Compound; Symmetry; System; Functional; Remark; Result
wurtzite GaN; -; complex of a F substitutional on N and a Mn substitutional on Ga (F_N–Mn_Ga), charge +1, spin 5/2, about Cs symmetry, nucleus: Ga with 4 N at 1.90 to 1.97 Å, 3.2 Å from the atom with the most spin, mean of 2 alike; HSE06; the sign means little, as η is near 1; "C_Q(⁶⁹Ga) 11.7 MHz; EFG asymmetry (V_xx − V_yy)/V_zz 0.93"
amorphous In-Ga-Zn oxide (In:Ga:Zn = 3:1:2); -; "In atom (bonded to 5 O and 1 H; to 6 O without the defect; 2.08 Å from the defect) at an O vacancy with one H 3.3 Å away (charge -1; as H on metal; the missing O was bonded to 3 In and 1 Zn; the metals nearest to the vacant site are In at 1.7 Å, In at 2.1 Å, In at 2.5 Å, In at 2.7 Å and Zn at 3.7 Å)"; HSE06 on r2SCAN geometries; "such values missed their lab check, which had only other elements; a learned potential made the glass; it may ionize in a larger cell; metals trap two of the electrons, and in HSE06 such forms are almost never as stable as charge +1"; ¹¹⁵In quadrupole coupling C_Q (eQV_zz/h) -183 MHz
hydroxylated α-Al2O3(0001) slab bearing 15.3 bridging OH per square nanometer of surface; -; band of the O-H stretch of hydrogen-bonded OH bonded to two Al (one mode per cell) at the reacting site after the step O-H* + O-Hf(OH)3* → (O)2Hf(OH)2* + H2O (earlier: HfCl4 binds at O-H and loses Cl as HCl, then H2O replaces the grafted group's Cl with OH, releasing HCl (three times)), 1.4 nm² cell; rev-vdW-DF2; "not checked against measurements; the product may have lower forms"; IR intensity per cell from the dynamic dipole normal to the surface 0.0 km/mol
atomic oxygen adsorbed on rhodium (211) with carbon preadsorbed at 5.6 atoms/nm²; -; 1.07 nm² cell; RPBE//rev-vdW-DF2; "the same calculation in rev-vdW-DF2 missed its lab check on clean surfaces; the surface itself rearranges; the layer has a lower arrangement that the search missed"; "formation energy relative to H2O(g) and H2(g) 0.59 eV; E_ads − E_ads(clean surface), positive if weaker 0.22 eV"
SiC; P6_3mc, hexagonal; P_C at a 90° C-core Shockley partial on the (0001) basal plane, 4H polytype, Burgers vector 1/3⟨1-100⟩, line along ⟨11-20⟩, glide plane (0001), core structure: glide set, with the double-period reconstruction, one defect per 12.3 Å of line; r²SCAN; this method missed its lab check in Si; "binding energy to the dislocation (positive = attractive) at a Fermi level 0.48 eV above the VBM 1.77 eV; binding energy to the dislocation (positive = attractive) at a Fermi level 2.4 eV above the VBM 2.29 eV"
oxidation of the Si–Ge bond in SiGe (modeled by the cluster SiH(OH)2-GeH3) by H2O2 combined with HCl in aqueous solution; -; 3 further explicit waters, etchant at 1 mol/L, its parts already together, multistep oxidation; PBE0-D3(BJ)/SMD//B3LYP-D4; "this method missed its lab check; the change with temperature is unreliable; ωB97M-V's barriers for Ge and SiGe are far above those from measured etch rates"; log10 of the Eyring rate constant per bond (s⁻¹) at 80 °C and 1 M preassociated etchant 0.7
amorphous HfO2 on amorphous In3GaZn2O8; -; "O atom (bonded to 4 Hf at 2.21 to 2.32 Å; 2.9 Å from the defect's centre; 3.2 Å into the amorphous HfO2 from the interface) at an O vacancy (charge +2; 0.4 Å into the amorphous HfO2 from the interface) in a stack"; HSE06 ΔSCF; "atoms' shifts narrowly missed their lab check; one small model of the interface; includes a wider rearrangement of the stack; atoms move off their sites"; ΔE_B(O 1s) relative to the same atom in the defect-free system 0.32 eV
amorphous Ga-Zn-O with Ga:Zn = 5:1; -; "O atom (bonded to 3 Ga; 2.91 Å from the defect) at an O vacancy (charge +2; the missing O was bonded to 3 Ga and 1 Zn; nearest metals Zn at 2.3 Å, Ga at 2.4 Å, Ga at 2.5 Å, Ga at 2.6 Å and Ga at 3.2 Å)"; r²SCAN; "such values missed their lab check; a learned potential made the glass; includes a lasting rearrangement of the glass"; "C_Q(¹⁷O) 4.16 MHz; electric-field-gradient (EFG) asymmetry η 0.70"
clean AlN(10-10) surface; -; ordered monolayer of the phosphonic acid C11H25O4P (R-PO(OH)2 → RPO3H* + H*, R = 11-hydroxyundecyl, H* on a surface anion), 2.59 molecules per nm², 2 per cell; BEEF-vdW on rev-vdW-DF2 geometries; "this kind of calculation missed its lab check; such changes were mostly too negative; protons moved, so the layer isn't quite the equation's product"; change in work function after coating, taken as the vacuum-level step with band bending neglected 0.81 eV
gas-phase protolysis TiCpCl3 + HI → TiCl3I + CpH; -; -; ωB97X-D3(BJ); -; "Ti–C interatomic distance for the bond that reacts in the first reactant 2.32 Å; Ti–C Mayer bond order in the first reactant (reacting bond) 2.13; Ti partial charge in the first reactant (Hirshfeld scheme) 0.35 e; internuclear distance of the reacting H–I bond in the second reactant 1.61 Å; MBO of the reacting H–I bond in reactant 2 0.99"
quartz (SiO2); P3_221, trigonal; complex of a Ga substitutional on Si and a S substitutional on O (Ga_Si–S_O), charge 0, spin 1/2, about C1 symmetry, nucleus: O with 1 Si at 1.59 Å and 1 Ga at 1.79 Å, 2.89 Å from the atom with the most spin; PBEsol on HSE06 geometries; -; "¹⁷O hyperfine coupling (A_xx + A_yy + A_zz)/3 -12.4 MHz; anisotropic part b of the ¹⁷O hyperfine interaction (A∥ = a_iso + 2b) -14.0 MHz; ¹⁷O quadrupole coupling constant -4.11 MHz; Voronoi spin population of the atom 0.088 electrons"
Pmc2₁ MgZnO2 with an Mo-for-Zn substitution level of 3.12% (6.6×10²⁰ cm⁻³); -; ordered alloy, periodic array of neutral dopants, at the undoped r2SCAN lattice, site symmetry 1, no spin-orbit coupling; LAK on r2SCAN geometries; "the same calculation in HSE06 missed its lab check; another form is close in energy, and other methods may prefer it"; "optical (conductivity) effective mass of electrons in the a direction (undoped host, RBA, same carrier density) 0.432 m₀; Drude optical mass parallel to b for the undoped host bands rigidly filled with the same number of conduction electrons 0.449 m₀; electron optical mass parallel to c for the rigid-band host at equal carrier concentration 0.442 m₀"